Simulation summary

formula  symmetry  case  method  calculated VBM–CBM gap [eV]
Sc2S2Te  Immm, orthorhombic  (100) biaxial strain, ε = +3%  mBJ  1.22